Computed values

amorphous SiO2 surface with an OH density of 4.1 nm⁻², GeH4 adsorbed, 1.45 nm² cell by HSE06-D3(BJ)//r2SCAN+rVV10 (remark: not checked against measurements; one patch of a glass that a learned potential made; the reference surface relaxed to a lower form; the slab has a lower form) → energy of molecular adsorption, with negative values meaning bound -0.41 eV
non-crystalline InGaZnO4, In atom (with a share of the trapped electrons; neighbours O at 2.08, 2.13 and 2.15 Å; nearest metal Ga at 2.66 Å; 4.68 Å from the defect) at interstitial H (charge -1; as a hydroxyl; nearest metals Zn at 2.4 Å, Zn at 2.4 Å, Zn at 2.5 Å, In at 2.7 Å and Ga at 2.8 Å) by HSE06 ΔSCF on r2SCAN geometries (remark: not checked against measurements; a learned potential made the glass; metals trap two of the electrons, and in HSE06 such forms are almost never as stable as charge +1; includes a lasting rearrangement of the glass; without the cell's charged background, about 0.2 eV higher per unit of positive charge) → In 3d BE shift vs. mean In BE of the defect-free film -0.26 eV